Simulation summary

## CaNb<sub>2</sub>O<sub>6</sub> (C2/m, monoclinic), (001) in-plane biaxial strain of +1%, no out-of-plane cell relaxation
vdW-DF results
E<sub>strain</sub>: 2.378 meV per atom
average in-plane stress (tensile positive): 2.428 GPa

## In3GaTe2Se2 (R3m), +1.5% shear strain between [1-100] and [11-20]
r2SCAN+D3(BJ) results
E<sub>strain</sub>: 0.503 meV per atom
σ<sub>shear</sub>: 0.343 GPa

## Na2CaGeCl6 (R3), -1.5% biaxial strain in the (0001) plane
r2SCAN meta-GGA results
E<sub>strain</sub>: 1.371 meV per atom
average in-plane stress (tensile positive): -0.575 GPa

## cubic Mg<sub>2</sub>Si, uniaxially strained by +2.4% along [001], zero transverse strain
DFT-LDA results
E<sub>strain</sub>: 4.705 meV per atom
σ<sub>uniaxial</sub> (tensile > 0): 2.963 GPa

## Ba<sub>2</sub>InO<sub>3</sub>Br (P4/nmm, tetragonal), (001) in-plane biaxial strain of +2%, no out-of-plane cell relaxation
PET-OMat-S (machine-learned potential) results
E<sub>strain</sub>: 7.290 meV per atom
average in-plane stress (tensile positive): 2.611 GPa

## Tl2H2I3Br (Fmm2), -0.5% biaxial strain in the (001) plane
DFT (PBEsol) results
E<sub>strain</sub>: 0.146 meV per atom
average in-plane stress (tensile positive): -0.154 GPa

## Cu2CdGeS2Se2 (Fmm2), -3.6% biaxial strain in the (001) plane
DFT (PBEsol) results
E<sub>strain</sub>: 14.51 meV per atom
average in-plane stress (tensile positive): -3.162 GPa

## BeCu<sub>2</sub>SiS<sub>4</sub> (I-42m, tetragonal), biaxially strained by +3% in the (100) plane
DFT (PBEsol) results
E<sub>strain</sub>: 10.64 meV per atom
average in-plane stress (tensile positive): 3.410 GPa